| Crystal | Space group | Case | experiment | Method | Remark | E_f [eV atom⁻¹] |
|---|---|---|---|---|---|---|
| monoclinic Si5GeN8 | Pm | - | - | DFT-PBEsol | - | -1.07 |
| CdHfO3 | Cm | - | - | MACE-MPA-0 (machine-learned potential) | - | -2.59 |
| monoclinic SnHf2SiO8 | P2 | - | - | RPBE | doubtful: it includes the strain energy of another functional's geometry | -2.49 |
| rhombohedral K4ZnAs2 | R-3m | - | - | DFT-PBEsol | - | -0.42 |
| monoclinic Sc4AlN5 | C2/m | - | - | DFT-PBEsol | - | -1.89 |
| monoclinic Hf2GeSiO8 | Pm | - | - | vdW-DF2 | - | -2.87 |
| monoclinic SnPt2Se6 | C2/m | - | - | PBE+D3(BJ) | - | -0.38 |
| orthorhombic TaNbP2 | Imm2 | - | - | PET-OMat-S (machine-learned potential) | - | -0.95 |
| Sn3SiO8 | C2 | - | - | DFT-PBEsol | doubtful: it includes the strain energy of another functional's geometry | -1.70 |
| monoclinic Ge4STe2Se | Pm | - | - | DFT (LDA) | - | -0.14 |
| hexagonal MgMn6Sn5Ge | P6mm | - | - | DFT-PBEsol | - | -0.03 |
| orthorhombic MgZnO2 | Ama2 | - | - | DFT-PBE | - | -2.03 |
| rhombohedral TiCrC2 | R-3m | - | - | DFT (LDA) | doubtful: it includes the strain energy of another functional's geometry | -0.44 |
| orthorhombic GaAl4Sb5 | Imm2 | - | - | DFT-PBEsol | - | -0.12 |
| cubic Sn3PbS4 | Pm-3m | - | - | WC | doubtful: it includes the strain energy of another functional's geometry | -0.46 |
| orthorhombic copper germanium selenide | Imm2 | - | formation enthalpy = -0.3004 eV/atom (298 K, EMF) | PET-OMAD-S (machine-learned potential) | - | -0.23 |
| triclinic YSc2AlN4 | P1 | - | - | DFT-PBEsol | - | -1.71 |
| chalcopyrite InGaP2 | - | - | - | SevenNet-l3i5 (machine-learned potential) | - | -0.32 |
| monoclinic Sn2Ge2TeSe3 | Cm | - | - | MACE-MPA-0 (machine-learned potential) | - | -0.29 |
| rhombohedral PbCdSSe | R3m | - | - | rev-vdW-DF2 | doubtful: it includes the strain energy of another functional's geometry | -0.53 |
| orthorhombic PtNiGeSi | Pmn2_1 | - | - | DFT-PBEsol | - | -0.52 |
| trigonal In2TeSe | P3m1 | isolated sheet, 1-layer | - | rev-vdW-DF2 | - | -0.31 |
| tetragonal AlGaB2As4 | P-42m | - | - | DFT-PBEsol | - | 0.00 |
| rhombohedral SbAsI6 | R3 | - | - | PBE+D3(BJ) | - | -0.61 |